At the rev-vdW-DF2//r2SCAN+rVV10 level, triethylaluminium adsorbed on a full inhibitor layer of aniline (bound by aniline → C6H6N* + ½ H2; 2.7 per nm²), less one molecule per cell, on bare W(110) (1.48 nm² cell) (remark: not checked against measurements) shows a molecular adsorption energy (negative if bound) of -1.71 eV. At the ωB97M-V//r2SCAN+rVV10 level, trimethylindium adsorbed on a full inhibitor layer of aniline (bound by aniline + OH* → C6H6N* + H2O; 4.2 per nm²) on amorphous HfO₂ surface with an OH density of 6.7 nm⁻² (in-plane cell area 1.19 nm²) (remark: not checked against measurements; one patch of a glass that a learned potential made) shows a molecular adsorption energy (negative if bound) of -0.72 eV. According to r2SCAN+rVV10, bis(ethylcyclopentadienyl)ruthenium adsorbed on a full inhibitor layer of diethyl disulfide (bound by Et2S2 → 2 C2H5S*; 2.8 per nm²), less one molecule per cell, on bare TiN(100) (1.78 nm² cell) (remark: not checked against measurements) has a molecular adsorption energy (negative if bound) of -0.79 eV. At the rev-vdW-DF2//r2SCAN+rVV10 level, bis(cyclopentadienyl)dimethylhafnium adsorbed on a full inhibitor layer of acetylacetone (enol) (bound by Hacac → C5H7O2* + ½ H2; 2.5 per nm²) on bare Ru(0001) (1.57 nm² cell) (remark: not checked against measurements) shows a molecular adsorption energy (negative if bound) of -0.81 eV. According to RPBE//r2SCAN+rVV10, H2O adsorbed on a full inhibitor layer of pyridine (bound by pyridine → C5H4N* + ½ H2; 4.6 per nm²) on clean (110) surface of molybdenum (in-plane cell area 1.54 nm²) (remark: r2SCAN+rVV10 missed its lab check on layers' densities and losses) has a molecular adsorption energy (negative if bound) of 0.11 eV. At the HSE06-D3(BJ)//r2SCAN+rVV10 level, tetrakis(dimethylamido)hafnium adsorbed on a full inhibitor layer of pinacolborane (bound by HBpin + H* → BC6H12O2* + H2; 1.7 per nm²) on amorphous Si₃N₄, surface groups: 4.3 NH₂/nm² + 4.3 NH/nm² (in-plane cell area 1.16 nm²) (remark: not checked against measurements; one patch of a glass that a learned potential made; the slab has a lower form) shows a molecular adsorption energy (negative if bound) of -0.89 eV. According to r2SCAN+rVV10, MoO2Cl2 adsorbed on a full inhibitor layer of butanoic acid (bound by nPrCOOH + OH* → C4H7O2* + H2O; 4.5 per nm²), less one molecule per cell, on amorphous Al2O3 with 7.2 OH per nm² (1.11 nm² cell) (remark: not checked against measurements; one patch of a glass that a learned potential made; the reference layer relaxed to a lower form; the slab has a lower form) has a molecular adsorption energy (negative if bound) of -1.17 eV. According to r2SCAN+rVV10, Si2Cl6 adsorbed on a full inhibitor layer of aniline (bound by aniline → C6H6N* + ½ H2; 5.4 per nm²), less one molecule per cell, on bare Cu(111) (1.48 nm² cell) (remark: not checked against measurements) has a molecular adsorption energy (negative if bound) of -0.44 eV. According to rev-vdW-DF2//r2SCAN+rVV10, tricarbonyl(trimethylenemethane)ruthenium adsorbed on a full inhibitor layer of phenol (bound by phenol + OH* → C6H5O* + H2O; 4.1 per nm²) on amorphous SiO₂ surface with an OH density of 4.1 nm⁻² (in-plane cell area 1.45 nm²) (remark: not checked against measurements; one patch of a glass that a learned potential made; the slab has a lower form) has a molecular adsorption energy (negative if bound) of -0.44 eV.